Computed values

PET-OMAD-S (machine-learned potential) predicts that neutral Vac_Ti (site 2 of 2) in Ti₄C₂AsSe (space group P6̄m2) (pure-element reservoirs, 32-atom supercell) has a formation energy of 5.06 eV.
r2SCAN predicts that Hf11CdSi8 (space group I4/m) has a lattice constant a of 9.876 Å and a lattice constant c of 7.331 Å.
optB88-vdW predicts that Ge_Al (site 1 of 4) in Al₈LaMg₃ (space group P3m1) (with 4.17% germanium) has a density of states within about 0.4 eV of the Fermi level of 0.430 states/eV per atom.
r2SCAN gives a neutral Si vacancy in V5RhSi2 (space group P-4m2) (32-atom cell) a density of states within about 0.4 eV of the Fermi level of 0.697 states/eV per atom.